When the (112̄0) facet of rhombohedral TiWC₂ (#166) (slab thickness = 6.0 Å) is calculated with PET-OMat-S (machine-learned potential), the surface energy is 2.65 J/m2.